Crystal & Case & Method & Remark & ΔE = E$_{final}$ − E$_{initial}$ [eV] \\
\hline
N dangling bond (backed by three Ga) near the interface of Al$_{2}$O$_{3}$ on Al$_{0.25}$Ga$_{0.75}$N(0001) & 1.0 Å into the Al0.25Ga0.75N from interface 2, the N face, (000-1), of Al0.25Ga0.75N against Al2O3, total charge 0, reaction: N• + H2 → N-H + H & RPBE & one path at one site in one model; the start was held apart, and is no minimum; not checked against measurements & -0.57 \\
Si dangling bond back-bonded to three O atoms near the interface of SiO$_{2}$ on the polar (0001) and (000-1) faces of 4H-SiC & 4.6 Å into the amorphous SiO2 from interface 1, the Si face, (0001), of 4H-SiC against SiO2, total charge 0, reaction: Si• + HF → Si-F + H & DFT (r2SCAN) & one path at one site in one model; the released atom ends up bonded, not free; an end point may not be fully relaxed; the reactants have a lower arrangement; not checked against measurements & -3.32 \\
oxygen vacancy (V_O) close to the interface between amorphous Al$_{2}$O$_{3}$ and amorphous InGaZnO$_{4}$ & 6.4 Å into the amorphous InGaZnO4 from interface 1, total charge 0, reaction: the O vacancy + H2 → 2 H on its cations & r2SCAN+rVV10 & one path at one site in one model; an end point may not be fully relaxed; the path dips below its end; not checked against measurements & 0.64 \\
an O vacancy near the interface of amorphous Al2O3 on amorphous In3GaZn2O8 & 2.6 Å into the amorphous In3GaZn2O8 from interface 1, total charge +1, reaction: H in the O vacancy → the vacancy + H on a nearby anion & DFT (r2SCAN) & one path at one site in one model; an end point may not be fully relaxed; may include a change elsewhere in the stack; the path dips below its end; the products have a lower arrangement; not checked against measurements & 0.15 \\
threefold-coordinated Si atom with one dangling bond and three Si neighbours, near the interface between Al$_{2}$O$_{3}$ and Si(001) & 0.9 Å into the Si from interface 1, the upper (001) face of Si against Al2O3, total charge +1, reaction: Si-H + H in a bond of the channel → bare Si + H2 & hybrid DFT (HSE06) & one path at one site in one model; an end point may not be fully relaxed; the path dips below its start; the path dips below its end; this method missed its lab check & 0.36 \\
near-interface N dangling bond with mixed back bonds (two Ga, one Al) for Si$_{3}$N$_{4}$ on polar-oriented Al$_{0.25}$Ga$_{0.75}$N & 0.8 Å into the Al0.25Ga0.75N from interface 2, the N face, (000-1), of Al0.25Ga0.75N against Si3N4, total charge 0, reaction: N• + H2 → N-H + H & HISS & one path at one site in one model; the released atom ends up bonded, not free; not checked against measurements & -0.47 \\
dangling bond of N3≡Si• type near the Si$_{3}$N$_{4}$ interface with both polar faces of GaN & 5.1 Å into the amorphous Si3N4 from interface 2, the N face, (000-1), of GaN against Si3N4, total charge 0, reaction: among the atoms of Si-H + NH3, a step that breaks Si-H, Si-H and N-H and forms Si-H, Si-H and H-N & DFT (r2SCAN) & one path at one site in one model; not checked against measurements & 0.00 \\
normal As-As bond close to the interface between Al$_{2}$O$_{3}$ and the As-terminated In$_{0.5}$Ga$_{0.5}$As(001) surface & 1.2 Å into the In0.5Ga0.5As from interface 2, the lower As-terminated (001) face of In0.5Ga0.5As against Al2O3, total charge 0, reaction: As-As + H2O → As-OH + H-As & DFT (r2SCAN) & one path at one site in one model; an end point may not be fully relaxed; the path dips below its start; not checked against measurements & 0.58 \\
Si dangling bond back-bonded to two Si and one O near the SiO$_{2}$/Si(001) interface & 1.2 Å into the Si from interface 1, total charge 0, reaction: Si• + NH3 → Si-NH2 + H & HISS & one path at one site in one model; the released atom ends up bonded, not free; an end point may not be fully relaxed; the path dips below its end; not checked against measurements & -0.19 \\
threefold-coordinated Ga with a dangling bond, bonded to two As and one O, near the interface of Al$_{2}$O$_{3}$ on the Ga-terminated GaAs(001) surface & 0.8 Å into the GaAs from interface 1, the upper cation-terminated (001) face of GaAs against Al2O3, total charge 0, reaction: Ga• + H2O → Ga-OH + H & r2SCAN+rVV10 & one path at one site in one model; the released atom ends up bonded, not free; an end point may not be fully relaxed; the path dips below its start; the products have a lower arrangement; not checked against measurements & 0.29 \\
interface between Si$_{4}$O$_{5}$N$_{2}$ and Si(001) & Si dangling bond (backed by three Si, a centre of the Pb family) near the interface, 0.9 Å into the Si from interface 1, total charge 0, reaction: Si• + HF → Si-F + H & LC-ωPBE & one path at one site in one model; the released atom ends up bonded, not free; an end point may not be fully relaxed; the path dips below its start; not checked against measurements & -0.51 \\
non-defect In-O bond near the interface of a-InGaZn$_{4}$O$_{7}$ covered by a-HfO$_{2}$ & 0.7 Å into the amorphous InGaZn4O7 from interface 2, total charge 0, reaction: among the atoms of In-O + H2O, a step that breaks Zn-O, O-Hf, Hf-O, Hf-O and O-H and forms In-O, Zn-O, Hf-O and O-H & DFT (r2SCAN) & one path at one site in one model; not checked against measurements & 0.02 \\